First-principles data

According to vdW-DF-cx, monoclinic ordered Cs₁.₅Rb₀.₅AuBi (Pm) has an average electron effective mass of 0.22 m_0. According to PBEsol, cubic SrGa₂O₄ (Fd-3m) has an average electron effective mass of 0.28 m_0. According to BLYP, rhombohedral KLi₂Sb (R3m) has an average electron effective mass of 0.20 m_0. According to AK13, In2Ga5P3As4 (R3m) has an average electron effective mass of 0.12 m_0. According to PBEsol, trigonal SrSc₂ZrO₆ (P-3m1) has an average electron effective mass of 1.08 m_0. According to LDA, orthorhombic Sr₂MgP₂ (Cmc2₁) has an average electron effective mass of 0.37 m_0. According to r2SCAN, SrCrF6 (P312) (remark: doubtful) has an average electron effective mass of 6.26 m_0. At the optB88-vdW level, TiHfPtSe6 (P312) (remark: doubtful) shows an average electron effective mass of 1.28 m_0. According to MS1, NaHg2GaS4 (I-42m) has an average electron effective mass of 0.14 m_0. At the PBEsol level, rhombohedral NiYScSiO₆ (R3) (remark: doubtful) shows an average electron effective mass of 8.66 m_0. At the mBEEF level, rhombohedral BiZnAsO (R-3m) shows an average electron effective mass of 0.17 m_0. According to TASK, tetragonal ordered K₀.₅Na₀.₅LiSe (P4mm) has an average electron effective mass of 0.37 m_0.